{"formula": "gaseous BMe2(NHtBu)", "case": "name: (tert-butylamino)dimethylborane", "xc": "binary-encounter-Bethe (BEB) theory on G0W0 levels//ωB97X-D3(BJ)", "remark": "not checked against measurements", "electron energy at which the ionization cross section peaks [eV]": 72}
{"formula": "ordered Hf₀.₅Zr₀.₅O₂", "sg": "Pc", "case": "W-H pair (W_Hf–Hᵢ), polar orthorhombic phase, Hf and Zr in alternate (001) planes, charge 0, C1 symmetry, local vibrational mode: the highest of 3, mainly a stretch of W-H", "xc": "RPBE at r2SCAN's lattice", "harmonic vibrational frequency [cm⁻¹]": 2011}
{"formula": "monoclinic ZrO2", "sg": "P21/c", "case": "Pd on Zr's site, charge +2, spin 1, about C1 symmetry, nucleus: O with 3 Zr at 2.17 to 2.25 Å, 2.61 Å from the atom with the most spin", "xc": "HSE", "remark": "a lower, rearranged state exists", "net p-electron spin within the atom's projector augmented-wave sphere [electrons]": 0.665}
{"formula": "gaseous LaI3", "case": "name: lanthanum triiodide", "xc": "binary-encounter-Bethe (BEB) theory on G0W0 levels//ωB97X-D3(BJ)", "remark": "not checked against measurements", "ionization rate constant K_iz for Maxwellian electrons at T_e = 2 eV [m³/s]": 1.4e-15, "ionization rate constant K_iz for Maxwellian electrons at T_e = 3 eV [m³/s]": 9.9e-15, "ionization rate constant K_iz for Maxwellian electrons at T_e = 5 eV [m³/s]": 5.3e-14, "ionization rate constant K_iz for Maxwellian electrons at T_e = 10 eV [m³/s]": 2.2e-13}
{"formula": "the aqueous oxidation of the Si-Si bond of Si(OSiH3)(SiH3)(OH)-SiH3 (a cluster model of silicon with oxygen) by peracetic acid", "case": "3 further explicit waters, etchant at 1 mol/L, multistep oxidation", "xc": "PBE0-D3(BJ)/SMD//B3LYP-D4", "remark": "this method missed its lab check", "log10 of the Eyring rate constant per bond (s⁻¹) at 25 °C and 1 M etchant": 0.3}
{"formula": "(010) surface of α-MoO₃ with 3.1 HCl per nm² adsorbed on the clean surface", "case": "reaction HCl(g) → HCl(surface, split or whole), 1.29 nm² supercell", "xc": "rev-vdW-DF2//r2SCAN+rVV10", "remark": "not checked against measurements; a rebuilt layer, which a real surface needn't reach; the slab may be too thin", "avg. reaction energy, zero to current coverage [eV]": -0.29, "mean energy of reaction for raising the coverage from 1.5 per nm² to this value [eV]": -0.41}
{"formula": "a-InGaO (In:Ga = 3:1)", "case": "O atom (bonded to 2 In and 1 Ga; 3.45 Å from the defect) at interstitial H (charge -1; as a hydroxyl; nearest metals Ga at 2.4 Å, In at 2.4 Å, In at 2.5 Å, In at 2.7 Å and In at 3.5 Å)", "xc": "HSE06 on r2SCAN geometries", "remark": "such values missed their lab check; a learned potential made the glass; metals trap two of the electrons, and in HSE06 such forms are almost never as stable as charge +1; includes a lasting rearrangement of the glass", "¹⁷O quadrupole coupling constant (C_Q) [MHz]": 5.50}
{"formula": "(0001)-oriented α-Al₂O₃ with a hydroxylated surface (15.3 bridging OH sites/nm²)", "case": "band of the bend of CH bonded to two C and Ru (the 6th highest in wavenumber of 7 such; one mode per cell) at the reacting site after the step Ru(chd)(CO)3 → Ru(chd)(CO)2* + CO (chd = 1,3-cyclohexadiene), 1.4 nm² surface cell", "xc": "r2SCAN+rVV10", "remark": "not checked against measurements; the product may have lower forms", "infrared intensity per cell for polarization perpendicular to the surface [km/mol]": 0.8}
{"formula": "nearest-neighbor C_S–C_S pair on opposite sides of a free-standing 2H-MoS₂ monolayer", "xc": "r2SCAN+rVV10 with spin–orbit coupling", "remark": "such values missed their lab check", "(1−/2−) double acceptor level above the valence band [eV]": 1.93, "(1−/2−) double acceptor level below the conduction band [eV]": -0.20, "CTL (-1/-2) w.r.t. vacuum [eV]": -4.19}
{"formula": "InP", "sg": "F4̄3m", "case": "ordered Bi-for-P substitution (1 per 8 P sites), charge-neutral In₈P₇Bi cell with F4̄3m symmetry, under [111] uniaxial tensile stress, remaining stresses zero", "xc": "r²SCAN", "lateral strain in the [11̄0] direction at 1% elongation [%]": -0.2, "lateral strain in the [11̄0] direction at 2.5% elongation [%]": -0.5, "lateral strain in the [11̄0] direction at 5% elongation [%]": -1.0, "lateral strain in the [11̄0] direction at 7.5% elongation [%]": -1.4, "lateral strain in the [11̄0] direction at 10% elongation [%]": -1.7, "lateral strain in the [11̄0] direction at 12.5% elongation [%]": -1.9}
{"formula": "WSi₂ (C11b), (103)[010] symmetric tilt GB, B on Si site", "case": "1.00 nm² per solute atom", "xc": "RPBE", "remark": "not checked against measurements", "min E_seg vs. substitutional solute in bulk WSi₂ (E_seg < 0: segregation favored) [eV]": -0.20}
{"formula": "quartz-type GeO₂", "case": "Hf-for-Ge substitution (Hf_Ge), charge +1, spin 1/2, about C1 symmetry, nucleus: O with 1 Ge at 1.74 Å and 1 Hf at 1.90 Å, 3.05 Å from the atom with the most spin", "xc": "HSE", "principal component of A(¹⁷O) with the smallest absolute value [MHz]": 2.97, "¹⁷O HFC principal value A_ii (second largest in magnitude) [MHz]": 3.45, "oxygen-17 hyperfine interaction tensor eigenvalue farthest from zero [MHz]": -25.5, "core correction A_1c to the ¹⁷O Fermi-contact hyperfine coupling [MHz]": 8.29}